Computed values

Formula & System & Theory & Remark & Ti-Br bond length in the transition state (breaking bond) [Å] & ZPE difference between transition state and initial state [eV] \\
\hline
reaction TiBr* → Ti* + Br* on Al-terminated Al$_{3}$Ti(110) precovered with 5.7 Al(CH$_{3}$) per nm² & simulation cell of 1.4 nm² in the surface plane & rev-vdW-DF2 & the layer has a lower arrangement that the search missed; the barrier may be too high, as the path starts above the reactants' lowest state; the saddle has no imaginary mode on a rigid slab; counts from the reactant's rearranged layer; the top may be too high, as its layer is in a higher form than the reactant's; the search may have missed a lower arrangement of the layer & 3.40 & -0.01 \\